a-SiO₂ terminated by OH at an areal density of 4.1 nm⁻², band of the antisymmetric Si-O stretch of O bonded to two Si (one mode per cell) at the reacting site before the step O-H* + O-SiH3* → (O)2SiH2* + H2 (earlier: SiH3(NiPr2) binds at O-H and loses NiPr2 as HNiPr2), cell area 1.5 nm²
functional: rev-vdW-DF2
remark: not checked against measurements; one small patch, and a learned potential made the glass
IR intensity per cell from the dynamic dipole normal to the surface: 47 km/mol